## individual antimony adatom on the surface of monolayer 1T-HfS2
r2SCAN+rVV10 results
remark: may depend on the cell and k-mesh
shortest distance to an S atom at the transition state of the lowest-barrier hop: 2.43 Å
saddle-point height over the outermost atom of the clean surface, lowest-energy hopping path: 2.14 Å
net Bader charge at the saddle point of the lowest-energy hopping path: 0.49 e
magnitude of the Hirshfeld atomic spin population N↑ − N↓ of the adatom at the easiest hop's saddle point: 1.38 Bohr magnetons